HfSn2SSe5 (Cm), sheet, 1 layer by DFT-LDA (remark: doubtful) → electron affinity 5.71 eV
Li9Al4 (001) surface (C2/m, no. 12), slab thickness = 15.5 Å by DFT (PBEsol) → electron work function 2.92 eV